{"formula": "NiAl2O4", "sg": "Imma", "xc": "r2SCAN+U shifted to the HSE06 gap", "absorption threshold for vertical transitions at α = 1 μm⁻¹ [eV]": 5.30, "calculated absorption onset energy minus bandgap [eV]": 0.24, "absorption threshold for vertical transitions at α = 10 μm⁻¹ [eV]": 5.72, "direct optical absorption coefficient α at λ = 589 nm [per μm]": 0.00, "maximum theoretical PV efficiency for a 0.5-micrometer-thick absorber (direct absorption only) [%]": 0.0}
{"formula": "K₂MnFeCl₆", "sg": "I4/m", "xc": "r2SCAN+U shifted to the HSE06 gap", "absorption threshold for vertical transitions at α = 1 μm⁻¹ [eV]": 4.18, "calculated absorption onset energy minus bandgap [eV]": 0.53, "absorption threshold for vertical transitions at α = 10 μm⁻¹ [eV]": 4.93, "direct optical absorption coefficient α at λ = 589 nm [per μm]": 0.00, "maximum theoretical PV efficiency for a 0.5-micrometer-thick absorber (direct absorption only) [%]": 0.0}
{"formula": "CsBiZnF₆", "sg": "P3̄1c", "xc": "r2SCAN shifted to the HSE06 gap", "absorption threshold for vertical transitions at α = 1 μm⁻¹ [eV]": 6.25, "calculated absorption onset energy minus bandgap [eV]": 0.29, "absorption threshold for vertical transitions at α = 10 μm⁻¹ [eV]": 6.48, "direct optical absorption coefficient α at λ = 589 nm [per μm]": 0.00, "maximum theoretical PV efficiency for a 0.5-micrometer-thick absorber (direct absorption only) [%]": 0.0}
{"formula": "double perovskite La₂CoFeO₆", "sg": "R3̄", "xc": "r2SCAN+U shifted to the HSE06 gap", "absorption threshold for vertical transitions at α = 1 μm⁻¹ [eV]": 3.52, "calculated absorption onset energy minus bandgap [eV]": 0.49, "absorption threshold for vertical transitions at α = 10 μm⁻¹ [eV]": 3.81, "direct optical absorption coefficient α at λ = 589 nm [per μm]": 0.00, "maximum theoretical PV efficiency for a 0.5-micrometer-thick absorber (direct absorption only) [%]": 1.0}
{"formula": "La₂CdGeO₆", "sg": "R3̄", "xc": "r2SCAN shifted to the HSE06 gap", "absorption threshold for vertical transitions at α = 1 μm⁻¹ [eV]": 5.08, "calculated absorption onset energy minus bandgap [eV]": 0.33, "absorption threshold for vertical transitions at α = 10 μm⁻¹ [eV]": 5.54, "direct optical absorption coefficient α at λ = 589 nm [per μm]": 0.00, "maximum theoretical PV efficiency for a 0.5-micrometer-thick absorber (direct absorption only) [%]": 0.0}
{"formula": "RbAgThCl6", "sg": "P-31c", "xc": "r2SCAN+rVV10 shifted to the HSE06 gap", "absorption threshold for vertical transitions at α = 1 μm⁻¹ [eV]": 5.31, "calculated absorption onset energy minus bandgap [eV]": 0.02, "absorption threshold for vertical transitions at α = 10 μm⁻¹ [eV]": 5.49, "direct optical absorption coefficient α at λ = 589 nm [per μm]": 0.00, "maximum theoretical PV efficiency for a 0.5-micrometer-thick absorber (direct absorption only) [%]": 0.0}
{"formula": "alpha-lithamide", "sg": "I4̄", "xc": "r2SCAN shifted to the HSE06 gap", "absorption threshold for vertical transitions at α = 1 μm⁻¹ [eV]": 5.09, "calculated absorption onset energy minus bandgap [eV]": 0.22, "absorption threshold for vertical transitions at α = 10 μm⁻¹ [eV]": 6.22, "direct optical absorption coefficient α at λ = 589 nm [per μm]": 0.00, "maximum theoretical PV efficiency for a 0.5-micrometer-thick absorber (direct absorption only) [%]": 0.0}
{"formula": "Ba₂TeO₅", "sg": "C2", "xc": "r2SCAN shifted to the HSE06 gap", "absorption threshold for vertical transitions at α = 1 μm⁻¹ [eV]": 4.85, "calculated absorption onset energy minus bandgap [eV]": 0.73, "absorption threshold for vertical transitions at α = 10 μm⁻¹ [eV]": 5.52, "direct optical absorption coefficient α at λ = 589 nm [per μm]": 0.00, "maximum theoretical PV efficiency for a 0.5-micrometer-thick absorber (direct absorption only) [%]": 0.0}
{"formula": "YPuI₆", "sg": "C2", "xc": "r2SCAN+rVV10 shifted to the HSE06 gap", "absorption threshold for vertical transitions at α = 1 μm⁻¹ [eV]": 3.02, "calculated absorption onset energy minus bandgap [eV]": 0.33, "absorption threshold for vertical transitions at α = 10 μm⁻¹ [eV]": 4.64, "direct optical absorption coefficient α at λ = 589 nm [per μm]": 0.00, "maximum theoretical PV efficiency for a 0.5-micrometer-thick absorber (direct absorption only) [%]": 2.6}
{"formula": "TlCa₂PuCl₈", "sg": "P2/m", "xc": "r2SCAN+rVV10 shifted to the HSE06 gap", "absorption threshold for vertical transitions at α = 1 μm⁻¹ [eV]": 5.52, "calculated absorption onset energy minus bandgap [eV]": 2.28, "absorption threshold for vertical transitions at α = 10 μm⁻¹ [eV]": 5.89, "direct optical absorption coefficient α at λ = 589 nm [per μm]": 0.00, "maximum theoretical PV efficiency for a 0.5-micrometer-thick absorber (direct absorption only) [%]": 0.1}
{"formula": "LiAmTi2O6", "sg": "Pmc21", "xc": "r2SCAN shifted to the HSE06 gap", "absorption threshold for vertical transitions at α = 1 μm⁻¹ [eV]": 3.26, "calculated absorption onset energy minus bandgap [eV]": 0.06, "absorption threshold for vertical transitions at α = 10 μm⁻¹ [eV]": 3.33, "direct optical absorption coefficient α at λ = 589 nm [per μm]": 0.00, "maximum theoretical PV efficiency for a 0.5-micrometer-thick absorber (direct absorption only) [%]": 1.9}
{"formula": "Rb₂Sr(CO₃)₂", "sg": "R3̄m", "xc": "r2SCAN shifted to the HSE06 gap", "absorption threshold for vertical transitions at α = 1 μm⁻¹ [eV]": 7.47, "calculated absorption onset energy minus bandgap [eV]": 1.52, "absorption threshold for vertical transitions at α = 10 μm⁻¹ [eV]": 7.80, "direct optical absorption coefficient α at λ = 589 nm [per μm]": 0.00, "maximum theoretical PV efficiency for a 0.5-micrometer-thick absorber (direct absorption only) [%]": 0.0}
{"formula": "K₂TiH₂F₈", "sg": "P2₁/c", "xc": "r2SCAN shifted to the HSE06 gap", "absorption threshold for vertical transitions at α = 1 μm⁻¹ [eV]": 7.29, "calculated absorption onset energy minus bandgap [eV]": 0.25, "absorption threshold for vertical transitions at α = 10 μm⁻¹ [eV]": 7.54, "direct optical absorption coefficient α at λ = 589 nm [per μm]": 0.00, "maximum theoretical PV efficiency for a 0.5-micrometer-thick absorber (direct absorption only) [%]": 0.0}
{"formula": "NaZr2V3O12", "sg": "R-3c", "xc": "r2SCAN shifted to the HSE06 gap", "absorption threshold for vertical transitions at α = 1 μm⁻¹ [eV]": 4.69, "calculated absorption onset energy minus bandgap [eV]": 0.27, "absorption threshold for vertical transitions at α = 10 μm⁻¹ [eV]": 4.96, "direct optical absorption coefficient α at λ = 589 nm [per μm]": 0.00, "maximum theoretical PV efficiency for a 0.5-micrometer-thick absorber (direct absorption only) [%]": 0.0}
{"formula": "C₈H₂₀Cu₃N₂O₁₄P₄", "sg": "P1̄", "xc": "r2SCAN+rVV10 shifted to the HSE06 gap", "absorption threshold for vertical transitions at α = 1 μm⁻¹ [eV]": 4.11, "calculated absorption onset energy minus bandgap [eV]": 0.09, "absorption threshold for vertical transitions at α = 10 μm⁻¹ [eV]": 4.18, "direct optical absorption coefficient α at λ = 589 nm [per μm]": 0.00, "maximum theoretical PV efficiency for a 0.5-micrometer-thick absorber (direct absorption only) [%]": 0.0}
{"formula": "LiPbCeBr6", "sg": "P-31c", "xc": "r2SCAN+U shifted to the HSE06 gap", "absorption threshold for vertical transitions at α = 1 μm⁻¹ [eV]": 5.49, "calculated absorption onset energy minus bandgap [eV]": 1.27, "absorption threshold for vertical transitions at α = 10 μm⁻¹ [eV]": 6.20, "direct optical absorption coefficient α at λ = 589 nm [per μm]": 0.00, "maximum theoretical PV efficiency for a 0.5-micrometer-thick absorber (direct absorption only) [%]": 0.0}
{"formula": "LiCaGaN₂", "sg": "P2₁/c", "xc": "r2SCAN shifted to the HSE06 gap", "absorption threshold for vertical transitions at α = 1 μm⁻¹ [eV]": 3.53, "calculated absorption onset energy minus bandgap [eV]": 0.04, "absorption threshold for vertical transitions at α = 10 μm⁻¹ [eV]": 4.25, "direct optical absorption coefficient α at λ = 589 nm [per μm]": 0.00, "maximum theoretical PV efficiency for a 0.5-micrometer-thick absorber (direct absorption only) [%]": 1.1}
{"formula": "C₂H₆N₄O", "sg": "P2₁/c", "xc": "r2SCAN+rVV10 shifted to the HSE06 gap", "absorption threshold for vertical transitions at α = 1 μm⁻¹ [eV]": 6.17, "calculated absorption onset energy minus bandgap [eV]": 0.12, "absorption threshold for vertical transitions at α = 10 μm⁻¹ [eV]": 6.26, "direct optical absorption coefficient α at λ = 589 nm [per μm]": 0.00, "maximum theoretical PV efficiency for a 0.5-micrometer-thick absorber (direct absorption only) [%]": 0.0}
{"formula": "tetragonal barium titanium oxide", "xc": "r2SCAN shifted to the HSE06 gap", "absorption threshold for vertical transitions at α = 1 μm⁻¹ [eV]": 3.77, "calculated absorption onset energy minus bandgap [eV]": 0.46, "absorption threshold for vertical transitions at α = 10 μm⁻¹ [eV]": 4.12, "direct optical absorption coefficient α at λ = 589 nm [per μm]": 0.00, "maximum theoretical PV efficiency for a 0.5-micrometer-thick absorber (direct absorption only) [%]": 0.3}
{"formula": "LaCO", "sg": "C2/m", "xc": "r2SCAN shifted to the HSE06 gap", "absorption threshold for vertical transitions at α = 1 μm⁻¹ [eV]": 4.85, "calculated absorption onset energy minus bandgap [eV]": 0.43, "absorption threshold for vertical transitions at α = 10 μm⁻¹ [eV]": 5.21, "direct optical absorption coefficient α at λ = 589 nm [per μm]": 0.00, "maximum theoretical PV efficiency for a 0.5-micrometer-thick absorber (direct absorption only) [%]": 0.0}
{"formula": "Ra₂BiNbO₆", "sg": "R3̄", "xc": "r2SCAN shifted to the HSE06 gap with spin–orbit coupling", "absorption threshold for vertical transitions at α = 1 μm⁻¹ [eV]": 2.93, "calculated absorption onset energy minus bandgap [eV]": 0.01, "absorption threshold for vertical transitions at α = 10 μm⁻¹ [eV]": 3.52, "direct optical absorption coefficient α at λ = 589 nm [per μm]": 0.00, "maximum theoretical PV efficiency for a 0.5-micrometer-thick absorber (direct absorption only) [%]": 5.2}
{"formula": "PtScTaO6", "sg": "P42nm", "xc": "r2SCAN shifted to the HSE06 gap", "absorption threshold for vertical transitions at α = 1 μm⁻¹ [eV]": 3.15, "calculated absorption onset energy minus bandgap [eV]": 0.48, "absorption threshold for vertical transitions at α = 10 μm⁻¹ [eV]": 3.93, "direct optical absorption coefficient α at λ = 589 nm [per μm]": 0.00, "maximum theoretical PV efficiency for a 0.5-micrometer-thick absorber (direct absorption only) [%]": 2.7}
{"formula": "Pb₂V₃O₉", "sg": "P1", "xc": "r2SCAN+U shifted to the HSE06 gap", "absorption threshold for vertical transitions at α = 1 μm⁻¹ [eV]": 3.70, "calculated absorption onset energy minus bandgap [eV]": 0.68, "absorption threshold for vertical transitions at α = 10 μm⁻¹ [eV]": 4.86, "direct optical absorption coefficient α at λ = 589 nm [per μm]": 0.00, "maximum theoretical PV efficiency for a 0.5-micrometer-thick absorber (direct absorption only) [%]": 1.4}
{"formula": "C₄H₁₀Cl₂FeN₂", "sg": "C2/c", "xc": "r2SCAN+rVV10 shifted to the HSE06 gap", "absorption threshold for vertical transitions at α = 1 μm⁻¹ [eV]": 3.77, "calculated absorption onset energy minus bandgap [eV]": 0.02, "absorption threshold for vertical transitions at α = 10 μm⁻¹ [eV]": 6.86, "direct optical absorption coefficient α at λ = 589 nm [per μm]": 0.00, "maximum theoretical PV efficiency for a 0.5-micrometer-thick absorber (direct absorption only) [%]": 0.3}